First-principles data

compound & symmetry & functional & remark & energy of formation [eV/atom] \\
\hline
Al1 F1 Se1 & C2/m, no. 12 & SG4 & doubtful: it includes the strain energy of another functional's geometry & -1.82 \\
Ba2 N6 Ta1 V1 & Amm2, no. 38 & LDA & doubtful: it includes the strain energy of another functional's geometry & -1.10 \\
B1 Cu1 S1 Se1 & I212121, no. 24 & PET-MAD-S 1.6 (machine-learned potential) & - & -0.34 \\
Ba1 O6 W1 Zr1 & P312, no. 149 & HSE06 & - & -2.91 \\
CaAu5 & F-43m & LDA & doubtful: it includes the strain energy of another functional's geometry & -0.39 \\
Cl1 Cs2 O1 Rb1 & P4/mbm, no. 127 & PBEsol & - & -1.39 \\
CdZn2SSe2 & I-4m2 & PBEsol+D3 & - & -0.60 \\
IrCuGaAl & Cmme & HSE06 & doubtful: it includes the strain energy of another functional's geometry & -0.65 \\
K3Ag3Bi2 & R-3m & r2SCAN+D3(BJ)-ATM+SOC & - & -0.32 \\
Al1 Ru3 Ti2 & Cmmm, no. 65 & PBEsol & - & -0.76 \\
Ti4O5 & I4/m & r²SCAN & - & -2.96 \\
ordered Ta0.5Nb0.5As & Pc, no. 7 & PET-OMat-S (machine-learned potential) & - & -0.59 \\
NaIrSe2 & R-3m & GAM & - & -0.34 \\
Ba1 Ir1 Rh1 Sn2 & I-4m2, no. 119 & HSE06 & doubtful: it includes the strain energy of another functional's geometry & -0.62 \\
As1 B2 Ga2 N3 & Cm, no. 8 & PET-OMat-S (machine-learned potential) & - & -0.23 \\
NbMoSi & P-62m & BEEF-vdW & - & -0.56 \\